InGaZnO4:Lu (R3m, 25% substitution on the Zn site, [Lu] = 3.1×10²¹ cm⁻³), crystal with separate Ga and Zn layers, neutral dopants in a periodic supercell, undoped r2SCAN lattice parameters, without SOC by TASK on r2SCAN geometries (remark: not checked against measurements) → shift on doping of the lowest level into which the valence band edge splits -1.004 eV, spectral weight of the lowest level into which the valence band edge splits 21 %, shift on doping of the second-lowest level into which the valence band edge splits -0.520 eV, spectral weight of the second-lowest level into which the valence band edge splits 51 %